Relaxed structures from a DFT study of these cases:
- RuO4 adsorbed on a full inhibitor layer of octylphosphonic acid (bound by OctPO3H2 → PC8H18O3* + ½ H2; 5.4 per nm²) on bare Cu(111)
- the reaction [C8H17O3P]H* + RuO4 → [C8H17O3P]ORuO2(OH)* at a full inhibitor layer of octylphosphonic acid (bound by OctPO3H2 → PC8H18O3* + ½ H2; 5.4 per nm²) on bare Cu(111)
- the reaction RuO4 → RuO3* + O* at a full inhibitor layer of octylphosphonic acid (bound by OctPO3H2 → PC8H18O3* + ½ H2; 5.4 per nm²) on bare Cu(111)
- RuO4 adsorbed on a full inhibitor layer of octylphosphonic acid (bound by OctPO3H2 → PC8H18O3* + ½ H2; 5.4 per nm²), less one molecule per cell, on bare Cu(111)
- the reaction [C8H17O3P]H* + RuO4 → [C8H17O3P]RuO3(OH)* at a full inhibitor layer of octylphosphonic acid (bound by OctPO3H2 → PC8H18O3* + ½ H2; 5.4 per nm²), less one molecule per cell, on bare Cu(111)
- the reaction RuO4 → RuO4* (between the inhibitors) at a full inhibitor layer of octylphosphonic acid (bound by OctPO3H2 → PC8H18O3* + ½ H2; 5.4 per nm²), less one molecule per cell, on bare Cu(111)

They can include metastable forms and reference structures, such as a clean host or a free molecule. Learned potentials proposed many of the starting structures, and made any amorphous part.

A slab (C64Cu108H144O28P8Ru), relaxed in r2SCAN+rVV10 with the first 54 atoms held:
353
Lattice="13.0813 0 0 -6.5407 11.3288 0 0 0 35" pbc="T T F"
Cu 2.907 0 6
Cu 7.267 0 6
Cu 11.628 0 6
Cu 0.727 1.259 6
Cu 5.087 1.259 6
Cu 9.448 1.259 6
Cu -1.454 2.518 6
Cu 2.907 2.518 6
Cu 7.267 2.518 6
Cu 0.727 3.776 6
Cu 5.087 3.776 6
Cu 9.448 3.776 6
Cu -1.454 5.035 6
Cu 2.907 5.035 6
Cu 7.267 5.035 6
Cu -3.634 6.294 6
Cu 0.727 6.294 6
Cu 5.087 6.294 6
Cu -1.454 7.553 6
Cu 2.907 7.553 6
Cu 7.267 7.553 6
Cu -3.634 8.811 6
Cu 0.727 8.811 6
Cu 5.087 8.811 6
Cu -5.814 10.07 6
Cu -1.453 10.07 6
Cu 2.907 10.07 6
Cu 1.454 0 8.055
Cu 5.814 0 8.055
Cu 10.174 0 8.055
Cu -0.727 1.259 8.055
Cu 3.634 1.259 8.055
Cu 7.994 1.259 8.055
Cu 1.454 2.518 8.055
Cu 5.814 2.518 8.055
Cu 10.174 2.518 8.055
Cu -0.727 3.776 8.055
Cu 3.634 3.776 8.055
Cu 7.994 3.776 8.055
Cu -2.907 5.035 8.055
Cu 1.454 5.035 8.055
Cu 5.814 5.035 8.055
Cu -0.727 6.294 8.055
Cu 3.634 6.294 8.055
Cu 7.994 6.294 8.055
Cu -2.907 7.553 8.055
Cu 1.454 7.553 8.055
Cu 5.814 7.553 8.055
Cu -5.087 8.811 8.055
Cu -0.727 8.811 8.055
Cu 3.634 8.811 8.055
Cu -2.907 10.07 8.055
Cu 1.454 10.07 8.055
Cu 5.814 10.07 8.055
Cu 2.177 1.252 10.097
Cu 6.524 1.257 10.148
Cu -0.034 2.514 10.1
Cu 4.345 2.507 10.07
Cu 6.561 3.753 10.098
Cu 10.905 3.761 10.147
Cu -0.001 5.003 10.137
Cu 4.348 5.033 10.089
Cu 8.717 5.01 10.061
Cu -2.177 6.256 10.094
Cu 2.182 6.257 10.085
Cu 6.554 6.282 10.124
Cu -0.013 7.536 10.072
Cu 4.366 7.524 10.088
Cu 8.711 7.54 10.092
Cu -2.194 8.793 10.054
Cu 2.163 8.796 10.097
Cu 6.531 8.784 10.134
Cu -0.007 10.044 10.096
Cu -4.395 10.066 10.133
Cu 4.348 10.062 10.094
Cu -2.217 11.325 10.108
Cu 2.154 11.314 10.126
Cu 6.516 11.31 10.088
Cu 10.873 1.235 10.17
Cu 8.711 2.477 10.166
Cu 2.171 3.756 10.152
Cu 0.708 1.264 12.03
Cu 5.101 3.775 12.015
Cu -1.507 10.059 12.049
Cu 5.042 1.245 12.126
Cu 2.92 2.515 12.149
Cu 9.467 3.754 12.102
Cu 7.285 5.025 12.109
Cu 0.757 6.277 12.057
Cu 5.13 6.281 12.134
Cu 9.457 6.267 12.051
Cu 2.917 7.52 12.059
Cu -1.491 7.552 12.063
Cu -3.627 8.823 12.076
Cu 0.685 8.793 12.14
Cu 5.031 8.754 12.099
Cu 2.887 10.031 12.106
Cu 0.628 11.278 12.133
Cu 9.373 1.187 12.25
Cu 11.578 2.49 12.195
Cu 0.72 3.743 12.197
Cu 2.927 5.021 12.184
Cu -1.419 5.072 12.229
Cu 7.316 7.56 12.201
Cu 7.206 10.051 12.17
Cu -3.733 11.306 12.201
Cu 5.079 11.316 12.16
Cu 7.224 2.512 12.263
O 8.789 4.797 13.735
O 4.211 1.945 13.846
O 0.827 7.516 13.767
O -2.886 8.744 13.934
O 6.008 10.479 13.886
O 0.782 3.314 14.127
O 5.407 6.091 14.066
O 3.971 9.038 14.117
O 0.201 11.072 14.101
O 2.359 0.292 14.25
O 9.149 0.521 14.158
O 11.507 2.376 14.197
O 3.09 5.052 14.189
O 7.914 7.653 14.183
O 7.125 3.024 14.33
O -1.13 5.987 14.252
H -1.097 11.17 14.828
H 0.994 0.823 14.932
P 3.565 1.002 14.879
H 10.177 2.722 14.889
H 5.711 3.6 14.945
P 8.262 3.899 14.877
H 1.811 5.372 14.942
P 4.392 5.373 14.938
H -2.417 6.409 14.945
P 0.077 6.729 14.859
P -3.862 8.06 14.887
H 6.704 8.064 14.93
H 2.653 9.362 14.858
P 5.169 9.646 14.874
P 1.485 11.195 14.943
P -0.27 2.621 14.975
O 1.911 9.758 15.414
O -1.934 11.287 15.396
O 0.314 1.269 15.518
O 9.433 3.067 15.484
O 5.032 4.063 15.514
O 1.081 5.754 15.537
O -3.167 6.802 15.504
O 6.016 8.52 15.528
H -1.166 8.475 15.888
H 10.566 0.054 16.029
H 6.995 5.573 15.982
H -4.917 9.85 16.001
H 2.416 2.69 16.062
H 3.327 7.107 16.106
H 6.946 1.515 16.204
H -1.329 4.319 16.199
C -0.398 7.775 16.23
C 7.771 4.873 16.297
C -4.223 9.07 16.324
C 4.721 10.597 16.328
C 3.141 1.925 16.353
C 4.004 6.304 16.416
H 0.494 8.368 16.445
C 7.616 0.698 16.48
C -0.667 3.498 16.486
H 8.657 5.467 16.519
H 4.058 2.462 16.603
H -3.285 9.574 16.578
H 5.649 11.107 16.599
H 4.929 6.792 16.732
H 8.533 1.167 16.849
H 0.258 3.959 16.841
H 10.914 2.112 17.219
H 2.558 4.893 17.209
H -1.687 6.351 17.233
H 7.449 7.693 17.225
H -0.421 10.614 17.168
H 1.766 0.562 17.328
H 6.48 3.475 17.334
H 3.306 9.234 17.251
C 7.367 4.079 17.536
C -0.838 6.994 17.472
C -4.772 8.296 17.524
C 4.214 9.779 17.518
C 2.67 1.127 17.565
C -1.299 2.659 17.596
C 3.397 5.497 17.564
C 0.44 11.155 17.567
H 3.44 0.4 17.847
H 8.173 3.387 17.804
H -0.023 6.336 17.791
H 4.965 9.03 17.787
H -0.579 1.911 17.945
H -4.01 7.597 17.883
H 1.16 10.402 17.904
H 4.144 4.797 17.952
H 2.215 7.15 18.253
H -1.959 8.65 18.275
H 7.161 9.951 18.278
H 9.761 0.124 18.438
H 5.801 1.421 18.392
H 1.669 2.823 18.426
H 10.612 4.274 18.395
H 6.311 5.723 18.449
C -1.227 7.91 18.623
C 6.535 0.685 18.746
C 2.388 2.057 18.741
C 7.085 4.994 18.723
C 2.916 6.417 18.677
C -5.188 9.225 18.657
C 3.929 10.666 18.724
C -1.728 3.548 18.756
H -0.351 8.485 18.947
H 3.306 2.601 19.004
H 7.983 5.579 18.957
H -4.321 9.816 18.98
H 4.848 11.189 19.02
H 7.391 1.269 19.11
H -0.867 4.142 19.092
H 3.764 7.001 19.059
H 1.381 5.122 19.448
H -2.693 6.586 19.474
H 6.398 7.956 19.549
H 9.893 2.222 19.623
H 2.466 9.357 19.606
H -1.491 10.681 19.559
H 0.934 0.795 19.693
H 5.753 3.621 19.699
C 2.243 5.687 19.829
C -1.806 7.143 19.804
C 10.78 2.786 19.941
C 6.644 4.213 19.949
C 7.305 8.495 19.856
C 3.369 9.901 19.915
C -0.606 11.229 19.905
C 1.846 1.341 19.968
H -1.085 6.382 20.13
H 7.422 3.482 20.208
H 2.931 4.938 20.242
H 8.01 7.726 20.196
H 4.088 9.132 20.227
H 0.11 10.468 20.241
H 2.565 0.58 20.299
H 11.508 2.036 20.279
H 1.127 7.393 20.527
H 4.843 1.553 20.74
H -2.88 8.802 20.651
H 6.29 10.207 20.675
H 8.869 0.243 20.776
H 0.839 3.059 20.784
H 9.686 4.443 20.771
H 5.538 5.775 20.942
C 1.793 6.623 20.942
C -2.172 8.031 20.983
C 6.981 9.425 21.017
C 5.557 0.79 21.081
C 1.536 2.281 21.125
C 10.416 3.694 21.107
C 3.037 10.798 21.099
C 6.343 5.066 21.175
H 2.667 7.165 21.324
H -1.278 8.573 21.316
H -5.186 9.951 21.32
H 10.482 0.008 21.412
H 6.446 1.342 21.411
H 2.453 2.81 21.421
H -1.775 4.262 21.408
H 7.223 5.67 21.431
H 0.159 5.47 21.748
H -3.676 6.744 21.832
H 5.436 8.249 21.945
H 0.027 1.054 22.037
H 8.961 2.402 22.031
H 1.544 9.522 21.981
H -2.487 10.844 21.952
H 5.079 3.582 22.098
C 1.099 5.918 22.097
C -2.769 7.272 22.16
C 6.382 8.728 22.231
C 4.961 0.045 22.268
C 0.946 1.574 22.337
C 9.864 2.956 22.318
C 2.451 10.055 22.293
C 5.961 4.18 22.352
H 1.714 5.075 22.429
H 6.773 3.469 22.539
H -2.071 6.489 22.481
H 10.588 2.198 22.643
H 7.048 7.916 22.553
H 3.155 9.28 22.623
H -0.877 10.596 22.597
H 1.638 0.791 22.673
H 4.413 6.467 22.86
H 0.145 7.639 22.96
H -3.784 8.962 23.01
H 7.975 0.426 23.12
H 3.953 1.749 23.103
H -0.034 3.303 23.147
H 8.842 4.651 23.145
H 5.477 10.487 23.064
C 0.819 6.835 23.28
C -3.104 8.169 23.344
C 4.638 0.961 23.44
H 3.558 5.013 23.413
C 6.143 9.681 23.395
C 0.638 2.511 23.497
C 9.547 3.882 23.484
C 2.121 10.972 23.464
C 4.382 5.695 23.63
H 1.753 7.33 23.573
C 5.673 4.901 23.663
H -2.194 8.679 23.676
H 7.09 10.166 23.655
H 9.573 0.165 23.78
H 5.548 1.483 23.754
H 1.562 3.014 23.809
H 10.459 4.422 23.762
H 6.538 5.55 23.888
H -0.696 5.596 24.22
H 8.441 6.908 24.211
H 12.16 1.314 24.417
H 4.589 8.56 24.416
H 0.584 9.738 24.37
H -3.438 11.06 24.363
H 8.054 2.646 24.472
C 0.232 6.113 24.483
C -3.724 7.423 24.517
C 4.029 0.244 24.636
O 5.559 3.841 24.618
H 4.182 6.177 24.589
C 5.558 9.015 24.63
C 0.017 1.805 24.694
C 8.986 3.167 24.704
C 1.509 10.248 24.654
H 0.927 5.362 24.868
H -3.043 6.666 24.911
H 6.221 8.23 25.004
H 2.191 9.491 25.05
H -1.826 10.823 25.039
H 0.686 1.038 25.09
H 9.694 2.427 25.085
H 0.007 6.806 25.296
H -3.98 8.101 25.334
H 3.795 0.946 25.44
H 5.416 9.731 25.441
H -0.199 2.506 25.502
H 8.773 3.865 25.517
H 1.274 10.941 25.463
H 6.282 6.053 25.64
Ru 5.372 3.999 26.487
O 5.995 5.777 26.521
O 3.722 3.959 26.808
O 6.554 3.037 27.198

A slab (C56Cu108H126O25P7Ru), relaxed in r2SCAN+rVV10 with the first 54 atoms held:
323
Lattice="13.0813 0 0 -6.5407 11.3288 0 0 0 32.5" pbc="T T F"
Cu 2.907 0 6
Cu 7.267 0 6
Cu 11.628 0 6
Cu 0.727 1.259 6
Cu 5.087 1.259 6
Cu 9.448 1.259 6
Cu -1.454 2.518 6
Cu 2.907 2.518 6
Cu 7.267 2.518 6
Cu 0.727 3.776 6
Cu 5.087 3.776 6
Cu 9.448 3.776 6
Cu -1.454 5.035 6
Cu 2.907 5.035 6
Cu 7.267 5.035 6
Cu -3.634 6.294 6
Cu 0.727 6.294 6
Cu 5.087 6.294 6
Cu -1.454 7.553 6
Cu 2.907 7.553 6
Cu 7.267 7.553 6
Cu -3.634 8.811 6
Cu 0.727 8.811 6
Cu 5.087 8.811 6
Cu -5.814 10.07 6
Cu -1.453 10.07 6
Cu 2.907 10.07 6
Cu 1.454 0 8.056
Cu 5.814 0 8.056
Cu 10.174 0 8.056
Cu -0.727 1.259 8.056
Cu 3.634 1.259 8.056
Cu 7.994 1.259 8.056
Cu 1.454 2.518 8.056
Cu 5.814 2.518 8.056
Cu 10.174 2.518 8.056
Cu -0.727 3.776 8.056
Cu 3.634 3.776 8.056
Cu 7.994 3.776 8.056
Cu -2.907 5.035 8.056
Cu 1.454 5.035 8.056
Cu 5.814 5.035 8.056
Cu -0.727 6.294 8.056
Cu 3.634 6.294 8.056
Cu 7.994 6.294 8.056
Cu -2.907 7.553 8.056
Cu 1.454 7.553 8.056
Cu 5.814 7.553 8.056
Cu -5.087 8.811 8.056
Cu -0.727 8.811 8.056
Cu 3.634 8.811 8.056
Cu -2.907 10.07 8.056
Cu 1.454 10.07 8.056
Cu 5.814 10.07 8.056
Cu 4.335 0.004 10.118
Cu 2.172 1.233 10.087
Cu 10.909 1.241 10.119
Cu 6.526 1.26 10.115
Cu -0.012 2.519 10.096
Cu 4.351 2.496 10.09
Cu 8.705 2.51 10.117
Cu 10.891 3.731 10.106
Cu 2.174 3.772 10.11
Cu 6.526 3.75 10.115
Cu 0.007 5.012 10.085
Cu 4.352 5.03 10.097
Cu 8.718 5.009 10.084
Cu -2.192 6.292 10.095
Cu 2.186 6.275 10.146
Cu 6.536 6.289 10.099
Cu -0.017 7.546 10.073
Cu 4.339 7.525 10.137
Cu 8.711 7.557 10.095
Cu -2.192 8.801 10.108
Cu 2.175 8.78 10.129
Cu 6.541 8.792 10.138
Cu 4.337 10.05 10.073
Cu -0.009 10.053 10.079
Cu 2.179 11.309 10.09
Cu 6.522 11.281 10.103
Cu -4.375 10.06 10.177
Cu 0.705 1.229 12.034
Cu -1.462 5.014 12.049
Cu 9.422 1.223 12.096
Cu 2.873 2.485 12.076
Cu 5.055 3.75 12.085
Cu 7.252 4.988 12.073
Cu 0.68 6.265 12.07
Cu 5.116 6.289 12.145
Cu 9.437 6.253 12.069
Cu -1.489 7.516 12.148
Cu 0.671 8.844 12.115
Cu 5.045 8.782 12.078
Cu -1.443 10.101 12.078
Cu 2.848 10.062 12.148
Cu 0.73 11.309 12.088
Cu 5.049 11.307 12.117
Cu 2.87 0.016 12.219
Cu 5.103 1.263 12.159
Cu 7.281 2.504 12.197
Cu 11.635 2.465 12.196
Cu 0.715 3.765 12.157
Cu 9.492 3.772 12.154
Cu 2.9 5.02 12.182
Cu 2.873 7.531 12.235
Cu 7.284 7.558 12.151
Cu -3.584 8.829 12.166
Cu 7.258 10.055 12.243
O 0.046 7.586 13.711
O 4.486 10.038 13.729
O 8.21 6.694 13.836
O 3.651 4.271 13.96
O 5.089 1.401 14.108
O 5.427 6.043 14.112
O -3.064 8.424 14.12
O 2.796 0.291 14.232
O -1.061 2.023 14.23
O 7.463 2.6 14.19
O 0.762 3.76 14.154
O 9.652 3.914 14.194
O 2.517 7.736 14.199
O 6.956 10.07 14.213
H 10.587 1.619 14.671
H 5.498 7.454 14.717
H -2.232 9.573 14.705
O 9.599 1.46 14.812
H 1.036 5.161 14.789
P -3.848 7.3 14.806
P 1.151 7.42 14.784
P 5.586 9.745 14.783
P 4.191 0.443 14.858
P 8.805 2.827 14.863
H 6.156 3.295 14.914
P 4.662 4.953 14.884
H 9.998 5.265 14.854
O -1.634 10.361 14.904
H 1.603 1.114 14.999
P 0.046 2.725 15.023
O -2.874 6.159 15.277
O 5.492 8.276 15.301
O 1.084 5.975 15.379
O 5.633 3.896 15.516
O 1.042 1.675 15.619
H 0.658 9.456 15.889
H 3.36 6.522 16.039
H 7.83 8.756 15.955
H 11.834 0.367 16.1
H -1.276 4.34 16.077
C 0.788 8.422 16.225
C -4.577 7.966 16.289
C 5.288 10.628 16.31
C 4.001 5.703 16.361
H -1.328 8.052 16.385
C 3.998 1.013 16.54
H 3.577 2.019 16.453
C -0.562 3.603 16.462
H 7.838 4.146 16.5
H 3.145 10.62 16.533
C 8.504 3.281 16.559
H 7.153 6.308 16.581
H 7.148 1.609 16.81
H 0.288 4.189 16.826
H 2.536 4.174 16.793
H -3.761 8.461 16.827
H -4.318 11.144 16.841
H 4.864 6.168 16.852
H 1.683 8.395 16.855
H 6.173 10.431 16.928
H 4.995 1.13 16.976
H 9.436 3.633 17.005
C -0.436 7.929 17.005
H 3.916 9.102 16.964
C 4.016 10.189 17.038
H -0.343 6.853 17.185
C 7.802 6.951 17.187
H 11.073 2.203 17.27
C 3.287 4.767 17.328
C 3.1 0.135 17.413
C 7.858 2.186 17.413
C -1.167 2.814 17.618
H 8.552 6.298 17.648
H 8.624 1.478 17.746
H 4.006 4.055 17.749
H -2.904 10.551 17.7
H 6.125 8.14 17.797
H -0.428 2.113 18.023
H 1.837 6.188 18.024
H 6.296 3.398 18.221
H -0.782 9.713 18.173
H 2.221 1.85 18.341
H -2.318 4.515 18.274
C 6.975 7.635 18.27
C -0.629 8.638 18.34
C 2.625 5.555 18.45
H -2.701 8.059 18.511
C 4.027 10.576 18.512
H 10.664 0.334 18.621
C 7.137 2.805 18.604
C 2.637 0.884 18.654
C -1.641 3.767 18.712
H 7.576 8.425 18.74
H 1.891 10.533 18.8
H -5.84 11.3 18.843
H 5.922 5.853 18.894
H 3.363 6.239 18.89
H 0.287 8.553 18.937
H 4.92 10.147 18.986
H 6.037 1.025 19.149
H 7.806 3.521 19.1
H 1.325 3.975 19.122
H -0.785 4.343 19.085
C -1.798 8.064 19.136
H 2.691 9.006 19.116
H 3.501 1.118 19.291
C 2.789 10.093 19.254
C 6.473 6.687 19.35
H -1.595 7.009 19.366
C 1.59 0.138 19.467
H 9.931 2.449 19.5
C 6.632 1.81 19.637
C 2.042 4.686 19.552
H -4.576 10.471 19.737
C 10.745 3.082 19.878
H 7.332 6.232 19.862
H 4.697 7.787 19.879
H 2.838 4.072 19.994
H 7.485 1.297 20.099
H 4.915 2.949 20.237
H 0.551 6.094 20.219
H -2.287 9.874 20.184
H 11.446 2.402 20.38
H 9.474 4.743 20.377
C 5.589 7.383 20.377
C -2.098 8.818 20.424
H 0.896 1.912 20.464
H -4.145 8.145 20.515
C 1.373 5.503 20.647
C 1.194 0.889 20.73
C 5.795 2.492 20.711
C 2.814 10.401 20.744
H 6.124 8.256 20.774
H 9.463 0.156 20.892
H 12.231 0.24 20.924
C 10.176 4.069 20.888
H 2.095 6.233 21.034
H 0.682 10.375 21.045
H 6.367 3.327 21.138
H 4.601 5.624 21.133
H -1.214 8.811 21.073
C -3.287 8.255 21.194
H 3.709 9.949 21.191
H -2.102 4.712 21.27
H 1.46 8.828 21.311
H 4.818 0.701 21.416
H 2.077 0.997 21.374
H 0.079 3.972 21.437
C 0.073 0.226 21.517
C 5.17 6.478 21.526
C 1.576 9.908 21.479
H -3.049 7.245 21.551
H 8.689 2.723 21.669
H 6.852 10.496 21.676
C 5.344 1.571 21.834
C 0.852 4.661 21.802
H 6.067 6.05 21.993
H -3.954 10.123 22.016
C 9.469 3.395 22.055
H 3.445 7.612 22.138
H 1.663 4.022 22.176
H 3.553 2.649 22.316
H 6.225 1.168 22.351
C -3.69 9.122 22.379
H 8.151 5.034 22.478
H 10.18 2.752 22.59
H -0.533 6.11 22.592
C 4.347 7.185 22.595
H 7.341 8.435 22.56
H -0.381 1.957 22.706
C 4.44 2.271 22.841
C -0.174 0.892 22.865
C 0.298 5.491 22.949
C 8.843 4.384 23.029
H 4.917 8.038 22.983
H -2.821 9.261 23.031
C 1.61 10.178 22.978
H 10.826 0.326 23.088
H 1.719 11.257 23.148
H 4.955 3.156 23.232
C -4.847 8.545 23.181
H 1.073 6.192 23.284
H -0.535 10.15 23.321
H 9.623 5.044 23.427
H 3.393 5.4 23.372
H 2.506 9.715 23.406
H 0.749 0.852 23.455
H 0.25 8.588 23.548
C 11.765 0.257 23.643
H 3.488 0.483 23.626
H 8.482 7.553 23.568
C 3.962 6.259 23.74
C 0.37 9.665 23.697
H 7.31 3.054 23.792
H 5.418 10.525 23.828
H -1.019 4.02 23.852
C 4.017 1.368 23.991
H -5.107 9.183 24.029
C -0.159 4.639 24.124
C 8.11 3.697 24.172
H 4.852 5.872 24.241
O -2.125 7.144 24.193
H 0.64 3.969 24.452
H 3.352 6.769 24.488
H 11.617 0.741 24.61
H 4.884 1.013 24.553
H 3.358 1.886 24.69
H 8.791 3.067 24.749
H 0.419 9.849 24.772
H 7.665 4.418 24.859
H -0.449 5.254 24.977
O -2.492 9.52 25.549
Ru -2.253 7.852 25.732
O -3.568 7.172 26.551
O -0.824 7.563 26.592
